DFT results

Formula, Symmetry, System, Method, Result
CsCu2I3, Cmcm, "neutral native Cs interstitial (Cs(i)), 24-atom host supercell", DFT-PBE, greatest distance moved by any host atom 1.333 angstrom
IrPt2PdSi4, Pm, -, PET-OMat-S (machine-learned potential), formation enthalpy -0.7 eV/atom